Calculated properties

Calculations on Ag substituting for Mg (AgMg) in rock-salt MgO (charge +1, spin 1, about Oh symmetry, nucleus: Mg with 6 O at 2.06 to 2.11 Å, 4.25 Å from the atom with the most spin, mean of 6 alike) with DD-PBE0 on HSE06 geometries (remark: the isotropic part lacks core polarization) yield a ²⁵Mg isotropic hyperfine coupling constant of -0.79 MHz and an axial component b of the ²⁵Mg hyperfine tensor (A∥ = A_iso + 2b) of -0.27 MHz.
Calculations on Ni₂Si (Pnma, orthorhombic) (Co₂Si-type, b < a < c, (010)[001] shear, all other stress components relaxed) with RPBE yield a true shear stress at a shear strain of 1.4% of 0.74 GPa, a true shear stress at a shear strain of 3.5% of 1.84 GPa, a true shear stress at a shear strain of 7% of 3.48 GPa, a true shear stress at a shear strain of 10.5% of 4.69 GPa, a true shear stress at a shear strain of 14% of 5.30 GPa and a true shear stress at a shear strain of 17.5% of 5.45 GPa.
With TASK on r²SCAN geometries, we obtain for 3C-SiC (F-43m) with In on 0.926% of the Si sites (4.5×10²⁰ cm⁻³) (periodic array of neutral dopants, at the undoped r2SCAN lattice, no spin-orbit coupling) (remark: not checked against measurements; its carriers are neither clearly free nor bound; the valence band edge is ill-defined) a fraction of the majority-spin in-gap impurity band localized on In of 7 %.
Calculations on an N atom (bonded to 2 C and Sn; N-C 1.44 Å, N-Sn 2.02 Å) of intact adsorbed Sn(NMe2)4 on pristine TiN (100) facet (adsorbed at a surface density of 0.86 × 10¹⁴ per cm²) with RPBE ΔSCF on r²SCAN+rVV10 geometries (remark: not checked against measurements; at best metastable, as a reacted form is lower; the hole is probably overscreened in this small cell; a charge-transfer final state, so the main line may lie higher) yield a Fermi-referenced nitrogen 1s binding energy plus the adsorbate-free surface's work function, minus the 1s binding energy of nitrogen bonded to 2 C and Sn in gaseous Sn(NMe2)4 of -1.28 eV.